Computed values

Se₅S (No. 1), under uniaxial strain of +1% in the [001] direction / LDA / electron band mass 0.09 m_e